We ran r²SCAN on the N impurity in a Σ7 [1̄11](321) symmetric tilt boundary of FCC Rh (interstitial solute, N/A = 3.7 nm⁻²) and found that its minimum N–Rh separation is 1.93 Å, its nitrogen solute charge by Bader partitioning is -0.85 e and its change in grain boundary normal expansion with respect to the clean boundary is 0.25 Å.